DFT results

At the VASP (PBE+U) level, Ca-doped Al6Ga30N36 shows a trap energy ET − EV of 0.7997 eV, a common logarithm of the hole capture coefficient Ch of -5.93 cm³/s, a peak temperature in deep level transient spectroscopy of 349 K and a rate coefficient for radiative electron capture of 0.165 10⁻¹³ cm³/s.
According to r2SCAN, the (11-21) surface of ScOsSi in P-62m has an adsorption energy of intact N2 (r²SCAN) of -1.03 eV.